TiC(100)/Mo2GaC(0001) junction by r2SCAN+rVV10 -> work of separation W_sep 4.35 J/m2, closest atomic contact across the interface 2.15 Å, contact potential difference V_CPD -0.14 eV
HfSi on top of diamond(110) by DFT (r2SCAN) -> γ_int 3.82 J/m2
TiB2(0001)/tetragonal HfO2(001) interface by r2SCAN+rVV10 with HSE06 band edges (remark: this method failed a lab check: a barrier's change between two metals on one substrate) -> electron barrier height 1.07 eV, hole barrier height 5.24 eV
AgCuS(010)/NaErS2(10-14) heterostructure by r2SCAN+rVV10 with HSE06 band edges (remark: 4f levels left out) -> valence band offset ΔEv (positive if lower in the substrate) -0.28 eV, conduction band offset ΔEc (positive if lower in the substrate) -2.29 eV
In0.625Al0.375As0.3125P0.6875/AlxGa1−xAs (x = 0.8125) interface, pseudomorphic on GaAs(001) by HSE06+SOC -> conduction band offset ΔEc (positive if lower in the first layer) 0.012 eV, valence band offset ΔEv (positive if lower in the second layer) 0.057 eV, calculated band gap Eg of the first layer 1.898 eV, calculated band gap Eg of the second layer 1.967 eV
Nb6C5 on top of In2AsP(001) by r2SCAN with HSE06 band edges (remark: this method failed its lab check) -> electron barrier height -0.18 eV, hole barrier height 0.93 eV
Hf5Si3(10-10)/Pb2OClF(010) interface by r2SCAN+rVV10 with HSE06 band edges (remark: this method failed a lab check: a barrier's change between two metals on one substrate) -> electron barrier height 0.73 eV, hole barrier height 2.61 eV
Pnma HfSi(210) on Pca21 HfO2(100) by r2SCAN+rVV10 with HSE06 band edges (remark: this method failed a lab check: a barrier's change between two metals on one substrate) -> electron barrier height 1.83 eV, hole barrier height 4.21 eV
1T'-MoTe2(001)/ZnSiO3(110) junction by r2SCAN+rVV10 -> closest atomic contact across the interface 2.79 Å, interface dipole -0.72 eV
Fm-3m AcH2(110) on Pbam Ca2SnO4(010) by r2SCAN+rVV10 (remark: this method failed a lab check: work of separation) -> work of separation W_sep 2.83 J/m2
Si(001) channel with an a-Y2O3 dielectric by r2SCAN with hybrid band edges (remark: a learned potential made the glass; this method failed its lab check) -> valence band offset ΔEv (positive if lower in the insulator) 2.94 eV, IPE barrier Φe 2.65 eV; vs observed: the interface of Si with Y2O3: valence band offset = 1.6 eV (Si's edge is the higher, film, XPS)
R-3 MnTiO3(01-12) on Pmc21 AlInN2(100) [wurtzite (11-20)] by r2SCAN+rVV10 -> work of separation W_sep 2.98 J/m2, closest atomic contact across the interface 1.77 Å, interface dipole -0.79 eV
WTe2(001)/LaGa2(10-12) junction by r2SCAN+rVV10 -> work of separation W_sep 1.05 J/m2, closest atomic contact across the interface 2.99 Å, contact potential difference V_CPD 2.10 eV
F-43m InAs(110) on P21/c As2Se3(010) by r2SCAN+rVV10 with HSE06 band edges -> valence band offset ΔEv (positive if lower in the substrate) 0.86 eV, conduction band offset ΔEc (positive if lower in the substrate) -0.81 eV
GaAs(110)/AgIn5Se8(001) junction by r2SCAN+rVV10 -> work of separation W_sep 0.28 J/m2, closest atomic contact across the interface 2.62 Å, interface dipole -0.56 eV
Si2N2O(110)/RbErS2(10-14) junction by r2SCAN+rVV10 -> work of separation W_sep 1.06 J/m2, closest atomic contact across the interface 2.18 Å, interface dipole 1.74 eV